## tetragonal La2Zn2CrO7 [P-42_1m]
PBE+U results
a: 8.038 Å
lattice parameter c: 5.436 Å

## GeSi3C4 [Cm], +1% biaxial strain in the (001) plane
PBE results
a: 9.985 Å
unit-cell edge length b: 2.892 Å
lattice parameter c: 6.670 Å
theoretical density: 3.683 g/cm3
average nearest-neighbor distance: 1.812 Å
shortest C–X distance (X in the first shell): 1.522 Å

## orthorhombic ordered Hf0.25Ti0.75O2 [C222], +2.4% [010] uniaxial strain
LDA results
a: 5.322 Å
unit-cell edge length b: 9.988 Å
lattice parameter c: 5.327 Å
theoretical density: 5.279 g/cm3
average nearest-neighbor distance: 1.918 Å
shortest Ti–X distance (X in the first shell): 1.892 Å

## orthorhombic Hf2NbTi2C5 [Imm2], under biaxial strain of +1% in the (001) plane
r²SCAN results
a: 3.206 Å
unit-cell edge length b: 4.541 Å
lattice parameter c: 15.78 Å
theoretical density: 8.756 g/cm3
average nearest-neighbor distance: 2.226 Å
shortest C–X distance (X in the first shell): 2.184 Å

## tetragonal MgScSe2I [I-4m2], at 6 gigapascals
r²SCAN results
a: 4.080 Å
theoretical density: 4.444 g/cm3
average nearest-neighbor distance: 2.585 Å
shortest Mg–X distance (X in the first shell): 2.515 Å
longest Mg bond length in the first coordination shell: 2.515 Å
relative volume variation: -10.79 %

## tetragonal Eu6Pd6Si17 [I-42m]
PBE+U results
a: 10.50 Å
lattice parameter c: 10.54 Å

## PtNiSi2 [Pmc21]
PBE results
a: 3.467 Å
unit-cell edge length b: 5.864 Å
lattice parameter c: 5.417 Å
theoretical density: 9.345 g/cm3
average nearest-neighbor distance: 2.337 Å

## tetragonal Au2PdIn [P4/mmm], under biaxial strain of -3% in the (001) plane
PBEsol results
a: 3.951 Å
lattice parameter c: 4.322 Å
theoretical density: 15.14 g/cm3
average nearest-neighbor distance: 2.793 Å
shortest In–X distance (X in the first shell): 2.793 Å
longest In bond length in the first coordination shell: 2.928 Å

## trigonal Nb4BPTe2 [P-3m1], under biaxial strain of +0.75% in the (0001) plane
PBE results
a: 3.635 Å
lattice parameter c: 12.75 Å
theoretical density: 7.612 g/cm3
average nearest-neighbor distance: 2.521 Å
shortest P–X distance (X in the first shell): 2.430 Å
longest P bond length in the first coordination shell: 2.430 Å

## In2AlAsSb2 [P3m1], at 2 GPa
PBEsol results
a: 4.372 Å
lattice parameter c: 10.69 Å
theoretical density: 5.397 g/cm3
average nearest-neighbor distance: 2.608 Å

## NiCu4 [C2/m], -3% biaxial strain in the (001) plane
PBE results
a: 8.196 Å
unit-cell edge length b: 2.474 Å
lattice parameter c: 6.303 Å
theoretical density: 9.113 g/cm3
average nearest-neighbor distance: 2.465 Å
shortest Ni–X distance (X in the first shell): 2.474 Å

## tetragonal ordered Ge0.75Si0.25 [P-4m2]
PBEsol results
a: 3.963 Å
lattice parameter c: 5.603 Å
theoretical density: 4.643 g/cm3
average nearest-neighbor distance: 2.417 Å

## β-quartz silica
PBE results
a: 5.131 Å
lattice parameter c: 5.613 Å
theoretical density: 2.339 g/cm3
average nearest-neighbor distance: 1.632 Å
shortest Si–X distance (X in the first shell): 1.632 Å
longest Si bond length in the first coordination shell: 1.632 Å
experiment: a = 4.999, c = 5.459 Å (β-quartz), density = 2.533 g/cm³ (β-quartz)

## orthorhombic YSc4N5 [Immm], under biaxial strain of -3% in the (100) plane
PBE results
a: 3.298 Å
unit-cell edge length b: 4.477 Å
lattice parameter c: 15.79 Å
theoretical density: 4.827 g/cm3
average nearest-neighbor distance: 2.237 Å
shortest Sc–X distance (X in the first shell): 2.233 Å

## monoclinic In2AlAs3 [Cc], under biaxial strain of +1% in the (010) plane
PBEsol results
a: 7.350 Å
unit-cell edge length b: 12.54 Å
lattice parameter c: 7.350 Å
theoretical density: 5.005 g/cm3
average nearest-neighbor distance: 2.526 Å
shortest As–X distance (X in the first shell): 2.465 Å

## trigonal Nb5MoC3B3 [P3m1], at 7.5 gigapascals
r²SCAN results
a: 3.234 Å
lattice parameter c: 14.92 Å
theoretical density: 7.724 g/cm3
average nearest-neighbor distance: 2.191 Å